First-principles data

Cu1 In2 Ni1 Pd1 in P3m1, No. 156, neutral Ni vacancy, 30 atoms/cell by HSE06 → density of electronic states g(E) within roughly 0.4 eV on either side of the Fermi level 0.373 states/eV per atom
Ga2 La6 N1 O1 in Fm3̄m, No. 225 by HSE06 → density of electronic states g(E) within roughly 0.4 eV on either side of the Fermi level 0.399 states/eV per atom
HfRuCoAl in F-43m, Zn substituting for Al, 1 in 8 by MS-PBEl → density of electronic states g(E) within roughly 0.4 eV on either side of the Fermi level 0.311 states/eV per atom
Ti6CoS2 in P31m, neutral Ti vacancy (11-fold site), 27-atom cell by HSE06 → density of electronic states g(E) within roughly 0.4 eV on either side of the Fermi level 0.542 states/eV per atom
Cr3 Hf1 N6 Ti2 in P3m1, No. 156 by PBEsol → density of electronic states g(E) within roughly 0.4 eV on either side of the Fermi level 0.455 states/eV per atom, spin polarization near the Fermi level 14.85 %, maximum local spin moment 2.154 μ_B
Mo1 Ni6 Sc1 in Pmm2, No. 25 by BEEF-vdW → density of electronic states g(E) within roughly 0.4 eV on either side of the Fermi level 0.849 states/eV per atom
BaSrZnAl in R3m, neutral Ba-on-Sr antisite, 28-atom cell by HSE06 → density of electronic states g(E) within roughly 0.4 eV on either side of the Fermi level 0.806 states/eV per atom
famatinite Cu3SbS4 in I-42m, Hg substituting for Cu (site 1 of 2), 1 in 12 by r2SCAN-L → density of electronic states g(E) within roughly 0.4 eV on either side of the Fermi level 0.322 states/eV per atom